r²SCAN gives a neutral V$_{\mathrm{O}}$ center in Ba$_3$W$_2$O$_9$ [R-3m, No. 166] (Wyckoff position 9e at (0.5, 0, 0), O-rich limit) a formation energy of 5.7 eV.